NiCrTe2 (space group P-3m1, no. 164) by SevenNet-l3i5 (machine-learned potential) -> min. optical phonon freq. at Γ (imag. as negative) 86.60 cm-1
YbSi (space group Cmcm, no. 63), [100] axis strained uniaxially by +1.6% by r2SCAN (remark: without LO-TO splitting) -> top zone-centre optical mode 394 cm-1
Pb2CoMnGd2 (space group P-4m2, no. 115) by PBEsol -> D(EF) 0.791 states/eV per atom, spin polarization near the Fermi level 16.68 %, maximum atom-resolved spin moment 6.966 μ_B
rock-salt TiC, biaxially strained by -0.75% in the (001) plane by PET-OMat-S (machine-learned potential) -> energy relative to the unstrained structure 2.047 meV/atom, half-trace of the in-plane stress tensor (compression negative) -4.304 GPa
AlGaInN3 (space group P3m1, no. 156), [0001] axis strained uniaxially by -2.4% by PBEsol -> cell volume per atom 12.2 Å3/atom
Sn2Ag3Cu3 (space group Pmm2, no. 25) by PBEsol -> ΔEf 0.03 eV atom⁻¹
NiFeB (space group Fmmm, no. 69), [001] axis strained uniaxially by +3% by PBEsol -> magnetic moment 0.53 μ_B/atom
AlGa2InSb4 (space group Pmm2, no. 25), [100] axis strained uniaxially by -1% by PET-OMAD-S (machine-learned potential) -> cell volume per atom 30.0 Å3/atom
SnPdPtSi (space group Pmc21, no. 26), constrained to the PtPdGeSi lattice by PBE -> calculated bandgap 0.00 eV
IrTe2 (space group Pnnm, no. 58) by WC -> electronic density of states near the Fermi level (within about 0.2 eV) 0.817 states/eV per atom
NbZrCN (space group Pmm2, no. 25) by PBE -> electronic density of states near the Fermi level (within about 0.2 eV) 0.778 states/eV per atom, average vF 2.966 10⁵ m/s
MgZnO2 (space group Cm), +1.5% biaxial strain in the (001) plane, other dimensions held by HSE06@PBE -> calculated bandgap 3.58 eV [experiment: Mg0.5Zn0.5O (alloy): band gap 4.5 eV (film, metastable solid solution)]